Formula & Symmetry & Case & Method & Surface energy per unit area [J/m^2] \\
\hline
Co-Pt compound CoPt & P4/nmm, No. 129 & (100) face, film thickness 10.7 Å & DFT-r2SCAN & 2.05 \\
Y3PtGa3Sn2 & P-62m & (10-10) surface, 12.5 Å film & DFT-r2SCAN & 0.72 \\